DFT results

A Zn_Ga-N_O pair in InGaZnO4 (indium gallium zinc oxide) [P2/m] (with an ordered cation distribution, O site with local environment 2 Ga + 2 Zn, mean neighbour distance 1.99 Å, net spin moment 2 μB when the charge is +2 and 1 μB when it is +1, in a metastable geometry when it is +1) was studied in DD-r2SCAN (remark: one charge is never the lowest (negative U)), where its mass-weighted displacement ΔQ between the charge states (+2/+1) equals 3.35 amu^½ Å and its largest displacement of an atom between the charge states (+2/+1) equals 0.21 Å. Sc on Hf's site near the interface of amorphous HfO2 on amorphous InGaZn4O7 (0.7 Å into the amorphous HfO2 from interface 1, at a site bonded to 5 O) was studied in DFT-HSE06 (remark: one site in one model; a metastable level; involves a charge at which the stack's own anions bond to each other; this method missed its lab check; includes rebonding), where its mass-weighted displacement ΔQ between the charge states (+1/0) equals 8.3 amu^½ Å. Within DFT-r2SCAN, a v_O-v_O pair in ordered Hf0.5Zr0.5O2 [Pc] (on the O site with 2 Hf + 2 Zr neighbours at a mean 2.19 Å and the O site with 2 Hf + 2 Zr neighbours at a mean 2.19 Å, net spin 0 μB at charge 0 and 1 μB at charge -1, metastable configuration at charge 0) (remark: one charge is never the lowest (negative U)) is found to have a mass-weighted displacement ΔQ between the charge states (0/-1) of 1.89 amu^½ Å and a largest displacement of an atom between the charge states (0/-1) of 0.10 Å. Within DFT-HSE06, an O vacancy near the interface of ZrO2/SiO2 on Si(001) (2.7 Å into amorphous SiO2 from interface 3 (second SiO2/ZrO2 interface), site bonded to 1 Si and 1 Zr) (remark: one site in one model; includes a wider rearrangement of the stack; this method missed its lab check; includes rebonding) is found to have a mass-weighted displacement ΔQ between the charge states (+2/+1) of 14.7 amu^½ Å. Within DFT-HSE06, a F_N-Be_Ga pair in wurtzite gallium mononitride [P63mc] (M_tot = 1 μ_B at q = 0, M_tot = 0 μ_B at q = -1) (remark: one charge is never the lowest (negative U)) is found to have a mass-weighted displacement ΔQ between the charge states (0/-1) of 3.58 amu^½ Å and a largest displacement of an atom between the charge states (0/-1) of 0.31 Å. N substituting for O near the a-Al2O3/a-InGaZn4O7 interface (mixed Al/Ga/Zn coordination (1/1/2), 0.3 Å inside a-Al2O3 from interface 1) was studied in DFT-HSE06 (remark: one site in one model; includes a wider rearrangement of the stack; not converged with the cell's size; this method missed its lab check; includes rebonding), where its mass-weighted displacement ΔQ between the charge states (+4/+2) equals 21.9 amu^½ Å. A v_O-C_O pair in corundum (aluminum(III) oxide) (N↑ − N↓ equivalent to 1 μB at q = -1 and 0 μB at q = -2, higher-lying local minimum at q = -1) was studied in DFT-HSE06, where its mass-weighted displacement ΔQ between the charge states (-1/-2) equals 1.63 amu^½ Å and its largest displacement of an atom between the charge states (-1/-2) equals 0.17 Å. Within DD-r2SCAN, Al on Si's site next to C on Si's site in beta-Si3N4 [P63/m] (net spin 1 μB at charge 0 and 0 μB at charge -1, in a metastable form at charge -1) is found to have a mass-weighted displacement ΔQ between the charge states (0/-1) of 1.21 amu^½ Å and a largest displacement of an atom between the charge states (0/-1) of 0.14 Å. Within DD-r2SCAN, Sb on La's site in hexagonal La2O3 [P-3m1] (net spin 0 μB at charge 0 and 1 μB at charge -1) (remark: one charge is never the lowest (negative U)) is found to have a mass-weighted displacement ΔQ between the charge states (0/-1) of 6.93 amu^½ Å and a largest displacement of an atom between the charge states (0/-1) of 0.54 Å. Within DFT-HSE06, a H_i-Fe_Ga pair in β-gallium sesquioxide [C2/m] (6-fold O-coordinated Ga site, mean distance 2.00 Å, total magnetic moment 4 μB for q = +2 and 5 μB for q = +1) (remark: the pair isn't bound at some charges) is found to have a mass-weighted displacement ΔQ between the charge states (+2/+1) of 1.95 amu^½ Å and a largest displacement of an atom between the charge states (+2/+1) of 0.16 Å. Within DD-r2SCAN, a Te_Si-Te_Si pair in diamond cubic elemental silicon [Fd-3m] (M_tot = 0 μ_B at q = +2, M_tot = 1 μ_B at q = +1) (remark: it has rearranged away from the named sites) is found to have a mass-weighted displacement ΔQ between the charge states (+2/+1) of 1.10 amu^½ Å and a largest displacement of an atom between the charge states (+2/+1) of 0.08 Å. a Ge monovacancy near the interface between GeO2 and Ge(001) (0.1 Å from interface 2 in a-GeO2, coordinated by 1 Ge and 3 O) was studied in DFT-HSE06 (remark: one site in one model; one charge is only metastable; the defect moves or rebonds away from this site; includes a wider rearrangement of the stack; this method missed its lab check; includes rebonding), where its mass-weighted displacement ΔQ between the charge states (0/-1) equals 34.0 amu^½ Å. Within DD-r2SCAN, the point defect Mg_C in diamond (carbon) (M_tot = 3 μ_B at q = +1, M_tot = 2 μ_B at q = 0) is found to have a mass-weighted displacement ΔQ between the charge states (+1/0) of 0.48 amu^½ Å and a largest displacement of an atom between the charge states (+1/0) of 0.06 Å. Within HISS, a v_Ge-P_Ge pair in germanium-I (M_tot = 0 μ_B at q = -1, M_tot = 1 μ_B at q = -2) (remark: the spin is unsure) is found to have a mass-weighted displacement ΔQ between the charge states (-1/-2) of 2.99 amu^½ Å and a largest displacement of an atom between the charge states (-1/-2) of 0.14 Å. Within DFT-HSE06, the point defect Ge_P in zincblende indium monophosphide (M_tot = 1 μ_B at q = 0, M_tot = 0 μ_B at q = -1) is found to have a mass-weighted displacement ΔQ between the charge states (0/-1) of 2.36 amu^½ Å and a largest displacement of an atom between the charge states (0/-1) of 0.10 Å. A v_C-B_C pair in 4H-carborundum (kk configuration on C sites, total magnetic moment 0 μ_B for q = +1 and 1 μ_B for q = 0) was studied in DFT-r2SCAN, where its mass-weighted displacement ΔQ between the charge states (+1/0) equals 1.69 amu^½ Å and its largest displacement of an atom between the charge states (+1/0) equals 0.15 Å. F interstitial near the amorphous HfO2/amorphous InGa3Zn2O8 interface (depth of 5.4 Å in amorphous InGa3Zn2O8 from interface 1, 1 Ga neighbor(s) in charge state +1, 2 Zn neighbor(s) in charge state -1) was studied in DFT-HSE06 (remark: one site in one model; includes a wider rearrangement of the stack; involves a charge at which the stack's own anions bond to each other; the defect moves or rebonds away from this site; this method missed its lab check; includes rebonding), where its mass-weighted displacement ΔQ between the charge states (+1/-1) equals 19.4 amu^½ Å. The point defect Sn_Zr in monoclinic zirconium(IV) oxide (M_tot = 1 μ_B at q = -1, M_tot = 0 μ_B at q = -2) was studied in DD-r2SCAN (remark: one charge is never the lowest (negative U)), where its mass-weighted displacement ΔQ between the charge states (-1/-2) equals 2.08 amu^½ Å and its largest displacement of an atom between the charge states (-1/-2) equals 0.20 Å. Within HISS, the point defect N_i in wurtzite aluminium nitride [P63mc] (M_tot = 1 μ_B at q = -2, M_tot = 0 μ_B at q = -3) (remark: one charge is never the lowest (negative U)) is found to have a mass-weighted displacement ΔQ between the charge states (-2/-3) of 2.12 amu^½ Å and a largest displacement of an atom between the charge states (-2/-3) of 0.34 Å. A H_i-S_O pair in baddeleyite-type hafnium(IV) oxide (3-fold Hf-coordinated O site, mean distance 2.08 Å, total magnetic moment 0 μB for q = +1 and 1 μB for q = 0) was studied in DD-r2SCAN (remark: one charge is never the lowest (negative U)), where its mass-weighted displacement ΔQ between the charge states (+1/0) equals 2.61 amu^½ Å and its largest displacement of an atom between the charge states (+1/0) equals 0.20 Å. Within DFT-r2SCAN, Os on Mg's site in MgO [Fm-3m] (net spin 2 μB at charge +2 and 1 μB at charge +1) is found to have a mass-weighted displacement ΔQ between the charge states (+2/+1) of 1.03 amu^½ Å and a largest displacement of an atom between the charge states (+2/+1) of 0.10 Å. N on B's site in BN [F-43m] (net spin 0 μB at charge +2 and 1 μB at charge +1) was studied in DD-r2SCAN, where its mass-weighted displacement ΔQ between the charge states (+2/+1) equals 1.71 amu^½ Å and its largest displacement of an atom between the charge states (+2/+1) equals 0.31 Å. O interstitial near the amorphous HfO2/amorphous In3GaZn2O8 interface (5.1 Å from interface 1 in a-HfO2, coordinated by 3 Hf and 1 O in the +2 charge state and by 3 Hf in the -2 charge state) was studied in DFT-HSE06 (remark: one site in one model; one charge is only metastable; the glass itself may hold the carrier; the defect moves or rebonds away from this site; this method missed its lab check; includes rebonding), where its mass-weighted displacement ΔQ between the charge states (+2/0) equals 10.4 amu^½ Å. Within DFT-HSE06, an O vacancy near the interface of HfO2/SiO2 on Si(001) (model 2) (0.1 Å into amorphous SiO2 from interface 3 (second SiO2/HfO2 interface), site bonded to 1 Hf and 1 Si) (remark: one site in one model; a nearby site is lower; a lower state of another sort isn't counted; includes a wider rearrangement of the stack; not converged with the cell's size; this method missed its lab check; includes rebonding) is found to have a mass-weighted displacement ΔQ between the charge states (+2/0) of 27.1 amu^½ Å. Ir on Sn's site in rutile SnO2 [P42/mnm] (net spin 1 μB at charge +2 and 2 μB at charge +1) was studied in DFT-HSE06, where its mass-weighted displacement ΔQ between the charge states (+2/+1) equals 1.46 amu^½ Å and its largest displacement of an atom between the charge states (+2/+1) equals 0.07 Å. Within DFT-HSE06, the point defect Te_O in bixbyite diindium trioxide (M_tot = 0 μ_B at q = +4, M_tot = 1 μ_B at q = +3) (remark: it has rearranged away from the named sites; one charge is never the lowest (negative U)) is found to have a mass-weighted displacement ΔQ between the charge states (+4/+3) of 4.68 amu^½ Å and a largest displacement of an atom between the charge states (+4/+3) of 0.31 Å. Within HISS, the point defect O_i in cubic yttrium sesquioxide (M_tot = 0 μ_B at q = +2, M_tot = 1 μ_B at q = +1) is found to have a mass-weighted displacement ΔQ between the charge states (+2/+1) of 7.37 amu^½ Å and a largest displacement of an atom between the charge states (+2/+1) of 1.18 Å. The point defect Ag_Ga in zincblende gallium monophosphide [F-43m] (M_tot = 1 μ_B at q = -1, M_tot = 0 μ_B at q = -2) was studied in DD-r2SCAN, where its mass-weighted displacement ΔQ between the charge states (-1/-2) equals 1.70 amu^½ Å and its largest displacement of an atom between the charge states (-1/-2) equals 0.07 Å. A H_i-Zr_Si pair in alpha-quartz silicon(IV) oxide (M_tot = 0 μ_B at q = +1, M_tot = 1 μ_B at q = 0) was studied in HISS (remark: one charge is never the lowest (negative U)), where its mass-weighted displacement ΔQ between the charge states (+1/0) equals 4.07 amu^½ Å and its largest displacement of an atom between the charge states (+1/0) equals 0.41 Å. Within HSE06+D3(BJ), a •O=Hf2 center near the interface of a-HfO2 with single-layer MoS2 (z = 1.2 Å into amorphous HfO2, with z = 0 at interface 1) (remark: one site in one model; this method missed its lab check) is found to have a mass-weighted displacement ΔQ between the charge states (0/-1) of 4.2 amu^½ Å. Y on Ge's site in rutile GeO2 [P42/mnm] (net spin 1 μB at charge 0 and 0 μB at charge -1) was studied in DD-r2SCAN, where its mass-weighted displacement ΔQ between the charge states (0/-1) equals 3.26 amu^½ Å and its largest displacement of an atom between the charge states (0/-1) equals 0.26 Å. Si on Hf's site near the interface of monoclinic HfO2(001) on amorphous SiO2 (site bonded to 7 O atoms, 3.9 Å on the monoclinic HfO2 side of interface 1) was studied in DFT-HSE06 (remark: one site in one model; includes a wider rearrangement of the stack; involves a charge at which the stack's own anions bond to each other; this method missed its lab check; includes rebonding), where its mass-weighted displacement ΔQ between the charge states (+2/0) equals 13.8 amu^½ Å.